Computed values

[vdW-DF2] hafnium(IV) sulfide (HfS2) in P63/mmc, #194: energy difference ΔE with respect to the octahedral 1T phase = 237.3 meV atom⁻¹
[SCAN] hafnium(IV) selenide (HfSe2) in P63/mmc, #194 (remark: doubtful: it includes the strain energy of another functional's geometry): energy difference ΔE with respect to the octahedral 1T phase = 191.7 meV atom⁻¹